Calculated properties

TlAg6Sc5(SeO4)12 (C2/m) was studied in DFT-r2SCAN, where its total magnetic moment per atom equals 0.0 μB per atom.

Co16SnSi15 (R3) was studied in DFT-r2SCAN, where its total magnetic moment per atom equals 0.0 μB per atom.

tetragonal Hf$_{4}$Ti$_{2}$Os$_{4}$Pd$_{3}$ (I4/mmm) was studied in DFT-r2SCAN, where its total magnetic moment per atom equals 0.0 μB per atom.

Within r2SCAN+rVV10, orthorhombic Ca$_{3}$NiP$_{2}$ (Pnma) is found to have a total magnetic moment per atom of 0.0 μB per atom.

W10Ge2C9 (P-6m2) was studied in DFT-r2SCAN, where its total magnetic moment per atom equals 0.0 μB per atom.

Within r2SCAN+rVV10, Cu2SnS3 (Cc) is found to have a total magnetic moment per atom of 0.0 μB per atom.

Within r2SCAN+rVV10, tetragonal KBa$_{2}$MgMn$_{4}$As$_{5}$ (P4mm) is found to have a total magnetic moment per atom of 0.0 μB per atom.

Within r2SCAN+rVV10, AcSCl (Pbca) is found to have a total magnetic moment per atom of 0.0 μB per atom.